Mg dopant in an asymmetrical Σ9 [1-10] (111)/(-1-15) tilt grain boundary of FCC Cu, most energetically favourable site, 1 impurity atom per 1.00 nm²
functional: r2SCAN
minimum Mg-Cu distance from the solute: 2.57 Å
Bader charge of solute Mg: 1.59 e
Voronoi cell volume of the Mg solute: 13.5 Å³